With r2SCAN+U, we obtain for YCr(BO3)2 (R-3) a K_0 of 177 GPa.
With r2SCAN+U, we obtain for Sr7Mn4O13 (P21/c) a magnetization M of 0.00 μB per atom.
With r²SCAN, we obtain for ZrW2N4 (P-31m) a density of 10.71 g/cm^3, an energy above the convex hull of competing phases of 110 meV per atom, an energy of cohesion of 6.85 eV per atom and a total density of states (TDOS) at E_F of 0.06 per eV per atom.
Calculations on an alpha-CaF2(110) slab with r²SCAN yield a surface energy σ of 0.66 J m⁻². Experiment gives CaF2 (fluorite, Fm-3m) a surface energy of 0.45 J/m² (controlled cleavage).